[perturbation theory (r2SCAN)] YScTe2Se2 (C2/c), temperature: 600, bands: hse06, carriers: electrons, doping: 19: high-frequency dielectric constant used as input to AMSET = 12.5
[HSE06+D3] BaAg2Se2 (Pnma): average volume per atom = 24.5 Å³ per atom
[r2SCAN] Sc-Ta-Co compound Sc2TaCo3 (No. 65): elastic shear modulus = 81 GPa, modulus of elasticity = 204 GPa
[r2SCAN] Ni3CoGe3Sb9 (No. 148): formation energy = -0.10 eV per atom
[Boltzmann equation in PET-MAD, on a structure that the potential relaxed and DFT didn't] PtSiS (No. 198), temperature: 300: κC/(κP + κC) at room temperature (phonon BTE, ML potential) = 0.22 %, four-phonon scattering fraction for heat-carrying phonons at room temperature (BTE, MLIP) = 5.0 %, cutoff MFP giving half of the total lattice thermal conductivity at room temperature by the BTE with a machine-learned force field = 226.7 nm, MLIP lattice thermal conductivity in the a direction at room temperature from the phonon BTE = 41.72 W/(m K), lattice contribution to the thermal conductivity along b at room temperature (Boltzmann transport, ML interatomic potential) = 41.72 W/(m K), κL,c(300 K) from MLIP + phonon BTE = 41.72 W/(m K)
[r2SCAN] zinc beryllium oxide Zn4BeO5 (No. 44): calculated direct band gap = 1.73 eV
[r2SCAN+rVV10] ZnGe2Se (No. 160), (01-12) facet (remark: may be polar): surface formation energy = 0.93 J/m²
[r2SCAN+rVV10] potassium tungsten oxide KWO3 (No. 221): magnetic moment per atom = 0.00 Bohr magnetons per atom